Calculated properties

According to HSE06 hybrid DFT, substitutional Ni in diamond (carbon) has a minimum Ni–C interatomic distance in charge state +1 of 1.75 Å, an off-center distance of the Ni dopant, charge state +1 of 0.09 Å, a minimum Ni–C interatomic distance in charge state 0 of 1.70 Å, an off-center distance of the Ni dopant, charge state 0 of 0.23 Å, a minimum Ni–C interatomic distance in charge state -1 of 1.76 Å and an off-center distance of the Ni dopant, charge state -1 of 0.01 Å.